Calculated properties

At the PET-MAD-S 1.6 (machine-learned potential) level, a neutral Sn vacancy in ordered Sn₀.₁₂₅Si₀.₃₇₅Ge₀.₅ (P-43m) (32-atom cell, from the pure elements) shows a formation energy of 2.78 eV.
At the PET-OMat-S (machine-learned potential) level, a Mg-for-Li substitution in intermetallic NiCu₂Li (P4/mmm) (1 in 8) shows a substitution energy of -0.22 eV.
According to PBEsol, the (1 1 0) surface of silver selenide AgSe (F-43m) (10.3 Å film) has a density of states within about 0.2 eV of the Fermi level of 0.871 states/eV per atom.
At the r2SCAN+D3(BJ) level, Al₃AsGa₃P₅ (Cm) (remark: doubtful: it includes the strain energy of another functional's geometry) shows an energy of mixing from AlGaAs2 and AlGaP2 in the Cm structure of 0.473 meV/atom.
According to PBE, the (110) surface of β-tin Si (I41/amd) (10.2 Å film) has a mean distance to the nearest neighbour of 2.464 Å, a distance between the film's outermost nuclei of 8.520 Å and a shortest distance between two atoms of 2.447 Å.
At the PET-OMAD-S (machine-learned potential) level, the (1 1 0) surface of rock salt lanthanum monoselenide (8.5 Å film) shows a surface energy of 0.71 J/m².
According to PBEsol, a Nb-for-Sn substitution in kesterite-type copper zinc tin sulphide (1 in 4) (remark: doubtful: the moment doesn't fit the electron count, so bands are partly filled on this k-mesh) has a net spin moment of the cell of 0.888 μB and a largest spin moment on one atom of 0.558 μB.
According to MACE-MPA-0 (machine-learned potential), a neutral Nb interstitial in NbSe2 (P63/mmc) (36-atom cell, Nb-rich) (remark: doubtful: it includes the strain energy of another functional's geometry) has a formation energy of -0.10 eV.
According to PBEsol, the (10-10) surface of SbTe (P-3m1) (12.4 Å film) has a surface energy of 0.49 J/m².
According to PBE, CoNi2Cu (P4mm) has a lattice constant a of 2.493 Å, a lattice constant c of 7.170 Å, a density of 8.938 g/cm³, a mean distance to the nearest neighbour of 2.479 Å and a shortest distance between two atoms of 2.465 Å.
According to PBEsol, a neutral Mo vacancy in a sheet of ordered W₀.₅Mo₀.₅Se₂ (36-atom cell) has a net spin moment of the cell of 2 μB and a largest spin moment on one atom of 0.177 μB.
At the PBE level, a neutral H vacancy in dicalcium nitride hydride (Ca₂NH) (P-3m1) (36-atom cell) shows a net spin moment of the cell of 1 μB and a largest spin moment on one atom of 0.038 μB.